First-principles data

crystal  symmetry  case  functional  remark  configurational energy relative to the ordered P-6m2 structure containing 0% unlike pairs [meV atom⁻¹]
Hf4TeS  Amm2, no. 38  -  r²SCAN+SOC  doubtful: it includes the strain energy of another functional's geometry  38.02
WMoS4  P-6m2, no. 187  P-6m2 configuration, 50% heteroatomic pairs  PET-OMAD-S (machine-learned potential)  doubtful: it includes the strain energy of another functional's geometry  -2.397
Cs2Zn2SbP  Pmmn, no. 59  -  PBEsol  -  -39.69
Ba2Cu2BiAs  Pmmn, no. 59  -  PET-MAD-S 1.6 (machine-learned potential)  -  -15.16
K2AgAuS2  Pmmn, no. 59  -  PET-OMat-S (machine-learned potential)  -  5.585
WMoSe4  Pm, no. 6  -  Hartree-Fock  doubtful: it includes the strain energy of another functional's geometry  -4.531